{"compound": "amorphous In-Zn oxide (In:Zn = 1:3)", "system": "O atom (bonded to 4 Zn; 3.39 Å from the defect) at an O vacancy (charge 0; the missing O was bonded to 4 Zn; nearest metals Zn at 1.6 Å, Zn at 1.8 Å, Zn at 1.9 Å, Zn at 2.1 Å and Zn at 3.5 Å)", "method": "r²SCAN", "remark": "not checked against measurements; a learned potential made the glass; with the core hole its sign may differ", "initial-state chemical shift of the O 1s binding energy from its mean in the defect-free film [eV]": -0.41, "O 1s BE shift (initial state only, same atom, defective minus pristine) [eV]": -0.04}
{"compound": "indium gallium oxide (amorphous, 1 In per 5 Ga)", "system": "O atom (bonded to 2 Ga; 1.54 Å from the defect) at interstitial H (charge +1; as a hydroxyl; nearest metals Ga at 2.4 Å, Ga at 2.5 Å, In at 2.5 Å, Ga at 2.7 Å and Ga at 3.3 Å)", "method": "r²SCAN", "remark": "not checked against measurements; a learned potential made the glass; without the cell's charged background, about 0.2 eV higher per unit of positive charge; with the core hole its sign may differ", "initial-state chemical shift of the O 1s binding energy from its mean in the defect-free film [eV]": -0.63, "O 1s BE shift (initial state only, same atom, defective minus pristine) [eV]": 0.42}
{"compound": "gallium zinc oxide (amorphous, 2 Ga per 1 Zn)", "system": "O atom (bonded to 2 Ga and 1 Zn; 1.71 Å from the defect) at interstitial H (charge -1; as a hydroxyl; nearest metals Ga at 2.5 Å, Zn at 2.5 Å, Zn at 2.5 Å, Zn at 2.6 Å and Ga at 2.7 Å)", "method": "r²SCAN", "remark": "not checked against measurements; a learned potential made the glass; metals trap two of the electrons; includes a lasting rearrangement of the glass; without the cell's charged background, about 0.2 eV higher per unit of positive charge; with the core hole its sign may differ", "initial-state chemical shift of the O 1s binding energy from its mean in the defect-free film [eV]": 0.00, "O 1s BE shift (initial state only, same atom, defective minus pristine) [eV]": 0.35}
{"compound": "low-density amorphous structure of InGaZnO4 at 5.24 grams per cubic centimetre", "system": "O atom (bonded to 2 In, 1 Ga and 1 Zn; 3.82 Å from the defect) at an O vacancy (charge +2; the missing O was bonded to 1 In, 1 Ga and 1 Zn; nearest metals Zn at 1.8 Å, In at 2.3 Å, Ga at 2.5 Å, Ga at 3.5 Å and In at 4.0 Å)", "method": "r²SCAN", "remark": "not checked against measurements; a learned potential made the glass; includes a lasting rearrangement of the glass; without the cell's charged background, about 0.2 eV higher per unit of positive charge; with the core hole its sign may differ", "initial-state chemical shift of the O 1s binding energy from its mean in the defect-free film [eV]": 0.12, "O 1s BE shift (initial state only, same atom, defective minus pristine) [eV]": -0.15}
{"compound": "a-InGaZnO (In:Ga:Zn = 3:1:1)", "system": "O atom (neighbours Ga at 1.89 Å (which has 4 O), Ga at 1.89 Å (4 O), In at 2.21 Å (5 O); 2.49 Å from the defect) at interstitial H (charge -1; as H on metal; nearest metals In at 1.7 Å, Ga at 2.4 Å, Ga at 2.9 Å, In at 2.9 Å and In at 3.2 Å)", "method": "r²SCAN", "remark": "not checked against measurements; a learned potential made the glass; usually not the lowest form at this charge; without the cell's charged background, about 0.2 eV higher per unit of positive charge; with the core hole its sign may differ", "initial-state chemical shift of the O 1s binding energy from its mean in the defect-free film [eV]": 0.11, "O 1s BE shift (initial state only, same atom, defective minus pristine) [eV]": 0.46}